First-principles data

[optB88-vdW] FeCa2O3Cl (P4/nmm), 2D slab, thickness of 2 layers: work function φ = 4.99 eV